First-principles data

PET-OMAD-S (machine-learned potential) run on RbNaAg₂Se₂ (rubidium sodium silver selenide) in P3̄m1, no. 164 finished: shear modulus (VRH average) = 16.69 GPa, Young's modulus (Voigt–Reuss–Hill average) = 42.80 GPa, stiffness matrix element C11 = 85.29 GPa, stiffness matrix element C12 = 38.23 GPa, stiffness matrix element C13 = 18.84 GPa, stiffness matrix element C33 = 28.29 GPa
DFT (PBEsol) run on Ga₂In₂SbAs₃ in C2, no. 5 finished: shear modulus (VRH average) = 30.66 GPa, Young's modulus (Voigt–Reuss–Hill average) = 78.07 GPa, highest phonon frequency at q = 0 for the cell used in the calculation = 249.2 cm-1, InGaAs₂–InGaSb₂ mixing energy (I4̄2d endmembers as reference) = 13.41 meV atom⁻¹, Poisson's ratio (Hill) = 0.273, hardness (Vickers, empirical estimate) = 4.630 GPa
PET-OMat-S (machine-learned potential) run on Mg2La3Zn in Cmmm finished: shear modulus (VRH average) = 16.34 GPa, Young's modulus (Voigt–Reuss–Hill average) = 42.57 GPa, Poisson's ratio (Hill) = 0.302, aggregate compressional wave velocity VP = 3.407 km/s, S-wave velocity of the polycrystalline material = 1.813 km/s, Debye temperature (elastic) = 195.1 K
MACE-MPA-0 (machine-learned potential) run on LaZrPd2 in P4/mmm finished: shear modulus (VRH average) = 22.13 GPa, Young's modulus (Voigt–Reuss–Hill average) = 60.42 GPa, stiffness matrix element C11 = 101.2 GPa, stiffness matrix element C12 = 73.05 GPa, stiffness matrix element C13 = 54.50 GPa, stiffness matrix element C33 = 107.5 GPa
PET-OMAD-S (machine-learned potential) run on Zr4RhGe in I422 finished: shear modulus (VRH average) = 38.20 GPa, Young's modulus (Voigt–Reuss–Hill average) = 103.7 GPa, stiffness matrix element C11 = 173.0 GPa, stiffness matrix element C12 = 101.9 GPa, stiffness matrix element C13 = 93.30 GPa, stiffness matrix element C33 = 166.5 GPa
DFT (PBEsol) run on Al₇InN₅AsP₂ in Pm, no. 6 finished: shear modulus (VRH average) = 55.38 GPa, Young's modulus (Voigt–Reuss–Hill average) = 143.9 GPa, highest phonon frequency at q = 0 for the cell used in the calculation = 713.2 cm-1, InAl₇N₅P₃–InAl₇N₅As₃ mixing energy (Pm endmembers as reference) = -4.620 meV atom⁻¹, Poisson's ratio (Hill) = 0.299, hardness (Vickers, empirical estimate) = 8.363 GPa
PET-OMat-S (machine-learned potential) run on Ca₂Bi₃ intermetallic in Immm, no. 71 finished: shear modulus (VRH average) = 15.49 GPa, Young's modulus (Voigt–Reuss–Hill average) = 40.88 GPa, Poisson's ratio (Hill) = 0.320, aggregate compressional wave velocity VP = 2.869 km/s, S-wave velocity of the polycrystalline material = 1.477 km/s, Debye temperature (elastic) = 153.4 K
PET-OMat-S (machine-learned potential) run on NaGeAs in P6₃mc, no. 186 finished: shear modulus (VRH average) = 19.44 GPa, Young's modulus (Voigt–Reuss–Hill average) = 48.69 GPa, stiffness matrix element C11 = 78.21 GPa, stiffness matrix element C12 = 18.47 GPa, stiffness matrix element C13 = 16.29 GPa, stiffness matrix element C33 = 45.86 GPa